Computed values

DD-r²SCANH with spin-orbit coupling predicts that Ag1 Al3 Sb2 Te2 in P-4m2, #115 has a DD-r2SCANH minimum direct gap minus fundamental gap of 0.00 eV.
DFT (r2SCAN) predicts that Ge1 O6 Tl3 in Cmc2$_{1}$, #36 has an intrinsic resistivity at 300 K of 70.9 μΩ cm.
DFT (r2SCAN) gives B1 Co1 O3 in P6$_{3}$22, #182 a κ$_{lat}$ along the a axis at 300 K from the phonon Boltzmann equation in r2SCAN of 49.32 W/m-K, a component of the lattice thermal conductivity tensor along b at 300 K (DFT-r2SCAN, BTE) of 49.32 W/m-K, a lattice thermal conductivity along the c axis at 300 K (BTE, r2SCAN) of 48.15 W/m-K, a phonon mean free path at 50% cumulative lattice thermal conductivity at 300 K (BTE, r2SCAN) of 73.9 nm, a Tr(κ$_{L}$)/3 of the isotopically pure material at 300 K (BTE, r2SCAN functional) of 49.48 W/m-K and a 4ph scattering rate Γ$_{4ph}$ normalised by the total rate for heat-carrying modes at 300 K (BTE with r2SCAN force constants) of 2.0 %.
hybrid DFT (HSE06) gives BiCuTe2 in Pnma a calculated minimum direct band gap of 1.09 eV.
r²SCAN+rVV10 predicts that a (1 0 1)-oriented Po1 Sn5 Te4 surface in I4/m, #87 has a surface energy γ of 0.40 J/m2.
r²SCAN+rVV10 predicts that barium thiosilicate (Ba$_{2}$SiS$_{4}$) in Pnma, #62 has a modulus of rigidity (G) of 19 GPa and a Young modulus of 49 GPa.
DFT (r2SCAN) gives BaAgScTe3 in Pnma an enthalpy of formation of -1.37 eV atom⁻¹.
DFT (r2SCAN) predicts that B2PN in I-42d has a calculated minimum direct band gap of 2.73 eV.
r²SCAN+rVV10 predicts that Mo2 S4 Se2 Si1 in P2$_{1}$/c, #14 has an enthalpy of formation of -0.82 eV atom⁻¹.
r²SCAN+rVV10 gives Cr1 Sb1 Se4 in C2/m, #12 a calculated E$_{g}$ of 0.00 eV.
DFT (r2SCAN) predicts that Ir1 K1 O2 in R-3m, #166 has a crystal density of 8.49 g/cm3, an energy relative to the most stable decomposition products of 50 meV atom⁻¹ and an atomization energy per atom of 4.54 eV atom⁻¹.
r²SCAN+rVV10 predicts that Ag3 Ru5 Te10 in P2$_{1}$/c, #14 has a crystal density of 8.76 g/cm3, an energy relative to the most stable decomposition products of 184 meV atom⁻¹, an atomization energy per atom of 3.94 eV atom⁻¹ and a DOS at the Fermi level of 0.23 per eV per atom.